DFT results

Calculations on a C atom (in C9H21O3Ti; bonded to H, O and 2 C; one of 3 alike) of the adsorbed product of the step O-H* + Ti(OiPr)4 → O-Ti(OiPr)3* + iPrOH on hydroxyl-covered (0001) face of alpha-Al2O3 bearing 15.3 bridged OH groups per square nanometre (surface concentration Γ = 0.73 nm⁻²) with r2SCAN ΔSCF on r2SCAN+rVV10 geometries (remark: not checked against measurements; the product may have lower forms) yield a core-level C 1s binding-energy shift (relative to C bonded to H, O and 2 C in gaseous Ti(OiPr)4) of -1.57 eV, an initial-state part of the C 1s shift (relative to C bonded to H, O and 2 C in gaseous Ti(OiPr)4) of -0.79 eV and a final-state (screening) part of the C 1s shift (relative to C bonded to H, O and 2 C in gaseous Ti(OiPr)4) of -0.78 eV.
With HSE06 ΔSCF on r2SCAN+rVV10 geometries, we obtain for a C atom (in C9H24N3Zr; bonded to 2 H, N and C; one of 3 alike) of the adsorbed product of the step O-H* + Zr(NEtMe)4 → O-Zr(NEtMe)3* + HNEtMe on α-cristobalite SiO2(101) with 4.9 single silanols per nm² (coverage 0.61 per nm²) (remark: not checked against measurements; the product may have lower forms) a core-level C 1s binding-energy shift (relative to C bonded to 2 H, N and C in gaseous Zr(NEtMe)4) of 0.04 eV.
Calculations on a C atom (bonded to 3 Si at 1.78 to 1.79 Å; 0.0 Å from the defect's centre; 0.8 Å into the 4H-SiC from the interface at the C face (000-1) of 4H-SiC) at a C dangling bond (backed by three Si) (charge -1; 0.8 Å into the 4H-SiC from the interface at the C face (000-1) of 4H-SiC) in a stack of 4H-SiC/SiO2 heterostructure formed on the polar faces (model no. 3) with r2SCAN ΔSCF on HSE06 geometries (remark: atoms' shifts narrowly missed their lab check; one small model of the interface) yield a defect-induced shift in the C 1s binding energy of the same atom of -2.50 eV.
With PBEsol ΔSCF on r2SCAN+rVV10 geometries, we obtain for a C atom (in C6H6N; bonded to N and 2 C) of the adsorbed product of the step aniline → NHPh* + H* (aniline dissociates at a bond to H) on bare Cu(111) (coverage 1.14 per nm²) (remark: not checked against measurements; the product may have lower forms) a core-level C 1s binding-energy shift (relative to C bonded to N and 2 C in gaseous aniline, after adding the adsorbate-free surface's work function) of -1.11 eV.
With PBEsol ΔSCF on r2SCAN+rVV10 geometries, we obtain for a C atom (bonded to H and 2 C, and to Si and Co of the surface; one of 6 alike) of intact adsorbed benzene on bare CoSi2(111), ending in a Si-Co-Si trilayer (coverage 0.91 per nm²) (remark: not checked against measurements) a core-level C 1s binding-energy shift (relative to C bonded to H and 2 C in gaseous C6H6, after adding the adsorbate-free surface's work function) of -0.26 eV.
Calculations on a C atom (in C5HF6O2; bonded to 3 F and C; one of 2 alike) of reacted hexafluoroacetylacetone (enol) (split into C5HF6O2 (on Hf) and H (on O)) on HfO2 (amorphous, 6.7 surface OH per nm²) (surface concentration Γ = 0.84 nm⁻²) with PBEsol ΔSCF on r2SCAN+rVV10 geometries (remark: not checked against measurements; one small patch, and a learned potential made the glass; other products may be lower) yield a C 1s core-electron binding energy shift (ΔCEBE) relative to isolated Hhfac (C attached to 3 F and C, bonds to non-H atoms of 1.34, 1.34, 1.34 and 1.52 Å) of -2.26 eV.
Calculations on a C atom (bonded to 2 H, C and Ru) of intact adsorbed (2,4-dimethylpentadienyl)(ethylcyclopentadienyl)ruthenium on Ru(0001), with a quarter layer of O in hcp hollows (2×2) (coverage 0.99 per nm²) with RPBE ΔSCF on r2SCAN+rVV10 geometries (remark: not checked against measurements) yield a core-level C 1s binding-energy shift (relative to C bonded to 2 H, C and Ru in gaseous Ru(EtCp)(dmpd), after adding the adsorbate-free surface's work function) of -0.05 eV.
Calculations on a C atom (bonded to H and 2 C, and to W of the surface; C-C 1.44 to 1.46 Å, C-surface W 2.51 Å) of intact adsorbed pyridine on clean W(110) (surface concentration Γ = 0.88 nm⁻²) with r2SCAN ΔSCF on r2SCAN+rVV10 geometries (remark: not checked against measurements) yield a core-level C 1s binding-energy shift (relative to C bonded to H and 2 C in gaseous pyridine, 1.39 and 1.39 Å from its heavy neighbours, after adding the adsorbate-free surface's work function) of -1.55 eV, an initial-state part of the C 1s shift (relative to C bonded to H and 2 C in gaseous pyridine, 1.39 and 1.39 Å from its heavy neighbours, after adding the adsorbate-free surface's work function) of 1.57 eV and a final-state (screening) part of the C 1s shift (relative to C bonded to H and 2 C in gaseous pyridine, 1.39 and 1.39 Å from its heavy neighbours, after adding the adsorbate-free surface's work function) of -3.12 eV.
With r2SCAN ΔSCF on r2SCAN+rVV10 geometries, we obtain for a C atom (bonded to O and S, and to Si of the surface) of intact adsorbed COS on clean Si(100)-p(2×2) surface with asymmetric dimers (surface concentration Γ = 0.85 nm⁻²) (remark: not checked against measurements; partly dissociated, with a bond stretched by over 18%; less sure, as electrons probably drifted into a level that the hole pulls down) a C 1s core-level shift with respect to the C atom bound to O and S in gaseous COS of -4.03 eV and a final-state (screening) part of the C 1s shift (relative to C bonded to O and S in gaseous COS) of -3.12 eV.
With r2SCAN ΔSCF on r2SCAN+rVV10 geometries, we obtain for a C atom (bonded to 2 H, O and C) of intact adsorbed EtOH on p(2×1)-O/Mo(110) (0.5 ML, threefold hollow) (surface concentration Γ = 0.89 nm⁻²) (remark: not checked against measurements) a core-level C 1s binding-energy shift (relative to C bonded to 2 H, O and C in gaseous EtOH, after adding the adsorbate-free surface's work function) of -0.39 eV, an initial-state part of the C 1s shift (relative to C bonded to 2 H, O and C in gaseous EtOH, after adding the adsorbate-free surface's work function) of 1.98 eV and a final-state (screening) part of the C 1s shift (relative to C bonded to 2 H, O and C in gaseous EtOH, after adding the adsorbate-free surface's work function) of -2.37 eV.
Calculations on a C atom (bonded to H, C and N, and to O of the surface) of intact adsorbed pyrrole on (2×2)-O_fcc/Ir(111) at θ_O = 0.25 (surface concentration Γ = 0.98 nm⁻²) with r2SCAN ΔSCF on r2SCAN+rVV10 geometries (remark: not checked against measurements; a bond of the surface opens) yield a core-level C 1s binding-energy shift (relative to C bonded to H, N and C in gaseous pyrrole, after adding the adsorbate-free surface's work function) of 1.34 eV, an initial-state part of the C 1s shift (relative to C bonded to H, N and C in gaseous pyrrole, after adding the adsorbate-free surface's work function) of 3.58 eV and a final-state (screening) part of the C 1s shift (relative to C bonded to H, N and C in gaseous pyrrole, after adding the adsorbate-free surface's work function) of -2.24 eV.
Calculations on a C atom (in C9H21O3Ti; bonded to H, O and 2 C; one of 3 alike) of the adsorbed product of the step O-H* + Ti(OiPr)4 → O-Ti(OiPr)3* + iPrOH on hydroxylated anatase TiO2(001), with 4.7 terminal OH per nm² (coverage 0.78 per nm²) with r2SCAN ΔSCF on r2SCAN+rVV10 geometries (remark: not checked against measurements; the real surface's full reconstruction is left out; the product may have lower forms) yield a core-level C 1s binding-energy shift (relative to C bonded to H, O and 2 C in gaseous Ti(OiPr)4) of -0.58 eV, an initial-state part of the C 1s shift (relative to C bonded to H, O and 2 C in gaseous Ti(OiPr)4) of 0.44 eV and a final-state (screening) part of the C 1s shift (relative to C bonded to H, O and 2 C in gaseous Ti(OiPr)4) of -1.02 eV.
Calculations on a C atom (in C2H6Al; bonded to 3 H and Al) of reacted AlMe3 (split into C2H6Al (on Al and N) and CH3 (on Al)) on bare AlN (10-10) substrate (surface concentration Γ = 1.08 nm⁻²) with r2SCAN ΔSCF on r2SCAN+rVV10 geometries (remark: not checked against measurements; other products may be lower) yield a C 1s photoelectron binding-energy shift ΔEb, taking C bonded to 3 H and Al in gaseous (CH3)3Al as zero of -0.80 eV, a C 1s core-level shift in the initial-state approximation, referenced to C bonded to 3 H and Al in gaseous Al(CH3)3 of 0.40 eV and a final-state (screening) part of the C 1s shift (relative to C bonded to 3 H and Al in gaseous AlMe3) of -1.20 eV.
With PBEsol ΔSCF on r2SCAN+rVV10 geometries, we obtain for a C atom (bonded to 3 H and N; one of 6 alike) of intact adsorbed HfCp(NMe2)3 on bare non-crystalline InGaZnO4 (surface concentration Γ = 0.86 nm⁻²) (remark: not checked against measurements; one small patch, and a learned potential made the glass) a ΔBE(C 1s) vs. C bonded to 3 H and 1 N in HfCp(NMe2)3(g) of 0.18 eV.
With RPBE ΔSCF on r2SCAN+rVV10 geometries, we obtain for a C atom (in C2H5; bonded to 2 H and C, and to 3 Co of the surface) of reacted GaEt3 (split into C4H10Ga (on Co) and C2H5 (on Co)) on clean Co(0001) (surface concentration Γ = 1.19 nm⁻²) (remark: not checked against measurements; other products may be lower) a core-level C 1s binding-energy shift (relative to C bonded to 2 H, C and Ga in gaseous GaEt3, after adding the adsorbate-free surface's work function) of -0.63 eV.
With PBEsol ΔSCF on r2SCAN+rVV10 geometries, we obtain for a C atom (in C2H5Zn; bonded to 3 H and C) of reacted ZnEt2 (split into C2H5Zn (on Rh) and C2H5 (on Rh)) on clean Rh(111) (surface concentration Γ = 1.01 nm⁻²) (remark: not checked against measurements; other products may be lower; the hole is probably overscreened in this small cell; a charge-transfer final state, so the main line may lie higher) a C 1s core-level shift vs. C bonded to 3 H and C in gaseous DEZ (adsorbate-free surface work function added) of -0.84 eV.
With PBEsol ΔSCF on r2SCAN+rVV10 geometries, we obtain for a C atom (bonded to H, O and C, and to N of the surface) of intact adsorbed butanal on amorphous Si3N4 surface with 4.3 NH2 and 4.3 NH groups per nm² (surface concentration Γ = 0.86 nm⁻²) (remark: not checked against measurements; one small patch, and a learned potential made the glass; the surface is metastable, as it has a lower form; at best metastable, as a reacted form is lower) a core-level C 1s binding-energy shift (relative to C bonded to H, O and C in gaseous butanal) of -2.46 eV.
Calculations on a C atom (in C2F3O; bonded to O and C, and to Si and Ni of the surface) of reacted CF3COOH (split into OH (on Si) and C2F3O (on Ni and Si)) on pristine NiSi(010) in the Pnma setting with b as the smallest lattice parameter (surface concentration Γ = 0.89 nm⁻²) with PBEsol ΔSCF on r2SCAN+rVV10 geometries (remark: not checked against measurements; the thin slab distorts; the surface is metastable, as it has a lower form; other products may be lower) yield a C 1s core-level shift relative to C bonded to 2 O and one C in gas-phase CF3COOH after adding the work function of the adsorbate-free surface of -6.87 eV.
Calculations on a C atom (bonded to O and Mo, and to 2 Ru of the surface) of intact adsorbed Mo(CO)6 on bare RuAl(110) (coverage 1.00 per nm²) with r2SCAN ΔSCF on r2SCAN+rVV10 geometries (remark: not checked against measurements; at best metastable, as a reacted form is lower) yield a chemical shift ΔEb of the C 1s photoelectron line after adding the work function of the surface without adsorbates, taking C attached to O and Mo in gas-phase Mo hexacarbonyl as zero of -3.22 eV, an initial-state part of the C 1s shift (relative to C bonded to O and Mo in gaseous hexacarbonylmolybdenum, after adding the adsorbate-free surface's work function) of -0.10 eV and a final-state (screening) part of the C 1s shift (relative to C bonded to O and Mo in gaseous hexacarbonylmolybdenum, after adding the adsorbate-free surface's work function) of -3.12 eV.